DFT results

compound	space group	theory	remark	ΔE_mix vs. P4mm TiTaCo2Al4 and P4mm TiTaRu2Al4 [meV/atom]
TiTaCoRuAl4	Pmm2	vdW-DF	doubtful: it includes the strain energy of another functional's geometry	1.464